First-principles data

trigonal W4Se7Te in P3m1, neutral Se monovacancy (site 6 of 7), 36 atoms per supercell, pure elements as reference
functional: SevenNet-l3i5 (machine-learned potential)
remark: doubtful: it includes the strain energy of another functional's geometry
energy of formation: 2.46 eV

InAl2P3 in I-4m2, neutral In interstitial, 30-atom cell, from the pure elements
functional: DFT (LDA)
energy of formation: 4.11 eV

tetragonal scandium indium nitride (ScInN2) in P4/mmm, neutral N monovacancy (next to 4 In and 2 Sc), 32 atoms per supercell, pure elements as reference
functional: DFT-r2SCAN
energy of formation: 2.40 eV

Nb2CSn MAX phase, neutral native C interstitial, 32 atoms per supercell, pure elements as reference
functional: PET-OMat-S (machine-learned potential)
energy of formation: 3.20 eV

alpha′-Ag3In, neutral O in an interstitial position, in the indium-rich limit, using a cell of 32 atoms
functional: SevenNet-l3i5 (machine-learned potential)
energy of formation: -0.49 eV

monoclinic Cd8S4Se3Te in Pm, neutral S-on-Se antisite (site 3 of 3), 32 atoms per supercell, pure elements as reference
functional: DFT-PBE
energy of formation: -0.02 eV

hexagonal-diamond Ge, neutral monovacancy, 48 atoms per supercell, pure elements as reference
functional: DFT-r2SCAN
remark: doubtful: it includes the strain energy of another functional's geometry
energy of formation: 2.77 eV
experiment: Ge (Fd-3m): vacancy formation energy 2 eV (quenching)

rhombohedral InGaPAs in R3m, neutral P monovacancy, 28 atoms per supercell, pure elements as reference
functional: DFT-PBE
energy of formation: 2.39 eV

rutile-type SiO2, neutral native O interstitial, in the oxygen-rich limit, using a cell of 24 atoms
functional: DFT-PBEsol
energy of formation: 5.29 eV

corundum-type Ga2O3, neutral O monovacancy, in the gallium-rich limit, using a cell of 40 atoms
functional: DFT-PBEsol
remark: doubtful: it includes the strain energy of another functional's geometry
energy of formation: 1.44 eV

trigonal Mo4SSeTe6 in P3m1, neutral Mo monovacancy (site 2 of 4), 36 atoms per supercell, pure elements as reference
functional: r²SCAN+rVV10
energy of formation: 3.57 eV

rhombohedral strontium titanium nickel antimonide (SrTiNi2Sb2) in R3m, neutral Sr monovacancy, 24 atoms per supercell, pure elements as reference
functional: MACE-MPA-0 (machine-learned potential)
energy of formation: 2.77 eV

Ti2MoAl in Fm-3m, neutral Al-on-Mo antisite, 32-atom cell, from the pure elements
functional: DFT (LDA)
remark: doubtful: it includes the strain energy of another functional's geometry
energy of formation: -0.82 eV

hexagonal graphite (C), neutral monovacancy (site 2 of 2), referenced to the elemental phases, 48 atoms per supercell, biaxial ε_∥ = +3% in (0001)
functional: rVV10
remark: doubtful: the cell's symmetry or starting geometry may have kept it from a lower structure
energy of formation: 7.75 eV

rhombohedral titanium aluminum oxide (TiAlO3) in R3c, neutral Ti monovacancy, 40 atoms per supercell, pure elements as reference
functional: DFT-PBEsol
energy of formation: 0.62 eV

monoclinic In3Ga2PAs4 in Cm, neutral In monovacancy (next to 3 As and 1 P), 30 atoms per supercell, pure elements as reference
functional: SCAN
remark: doubtful: it includes the strain energy of another functional's geometry
energy of formation: 3.83 eV

orthorhombic scandium niobium oxide (ScNbO4) in Pmc21, neutral O monovacancy (site 2 of 4), 24 atoms per supercell, pure elements as reference
functional: MACE-MPA-0 (machine-learned potential)
energy of formation: 4.47 eV

anatase-type SnO2, neutral Sn monovacancy, in the oxygen-rich limit, using a cell of 30 atoms
functional: DFT-PBEsol
remark: doubtful: it includes the strain energy of another functional's geometry
energy of formation: 7.01 eV

orthorhombic barium lead zirconium oxide (BaPbZr2O6) in Amm2, neutral O monovacancy (3-fold site), 30 atoms per supercell, pure elements as reference
functional: MACE-MPA-0 (machine-learned potential)
energy of formation: 5.11 eV

trigonal In5GaPAs5 in P3m1, neutral As monovacancy (site 5 of 5), 36 atoms per supercell, pure elements as reference
functional: DFT-PBEsol
energy of formation: 2.34 eV

CdTe in P3m1, neutral Te vacancy, 36-atom cell, Cd-rich
functional: DFT-PBEsol
energy of formation: 1.85 eV

SnSi3Ge4 in P-43m, neutral Ge vacancy, 32-atom cell, from the pure elements
functional: DFT-PBEsol
energy of formation: 2.05 eV

rhombohedral scandium aluminum oxide (ScAlO3) in R3c, neutral O monovacancy, 40 atoms per supercell, pure elements as reference
functional: MACE-MPA-0 (machine-learned potential)
energy of formation: 6.39 eV

AlGaP2 in P4/mmm, neutral P interstitial, 32-atom cell, from the pure elements
functional: SCAN
remark: doubtful: it includes the strain energy of another functional's geometry
energy of formation: 1.63 eV